First-principles data

At the r²SCAN level, barium gold aluminum silicide (Ba$_2$AuAl$_6$Si$_4$) (R$\bar{3}$m, #166) shows a wavelength of the reflectance dip of 720 nm and a R at the reflectance dip of 38 %.
According to r2SCAN+rVV10, sodium lead plutonium bromide (NaPb$_2$PuBr$_8$) (P$\bar{1}$, #2) has a ΔE$_f$ of -1.43 eV per atom.
At the r²SCAN level, KGd(SO$_4$)$_2$·H$_2$O (P2$_1$/c, #14) shows an E above hull of 0.0 meV/atom, a cohesive energy (E$_{coh}$) of 4.75 eV per atom and a density of 3.53 g/cm^3. In experiments on K2Gd2(SO4)4(H2O)2 (phase not stated), the density is 3.503 g/cm³ (289 K).
At the r²SCAN level, La$_8$Fe$_2$Co intermetallic (P$\bar{1}$, #2) shows a partial DOS of La 5d states at E$_F$ per eV and La atom of 0.75, a partial DOS of La 4f states at E$_F$ per eV and La atom of 0.067, a partial DOS of Fe 3d states at E$_F$ per eV and Fe atom of 0.50 and a partial DOS of Co 3d states at E$_F$ per eV and Co atom of 0.24.